Calculated properties

* ordered Ge₀.₇₅Si₀.₂₅ in R3m, No. 160: Tersoff (force field) (remark: without LO-TO splitting) top zone-centre optical mode 427 cm^-1
* B₈MnMo in P2/m, No. 10: SevenNet-l3i5 (machine-learned potential) (remark: without LO-TO splitting) top zone-centre optical mode 927 cm^-1
* Ba₂GaO₆Ta in P4/mmm, No. 123, -1.2% (100) biaxial strain: r²SCAN (remark: without LO-TO splitting) top zone-centre optical mode 732 cm^-1
* CuNaSe in P4/nmm, No. 129: WC (remark: without LO-TO splitting) top zone-centre optical mode 199 cm^-1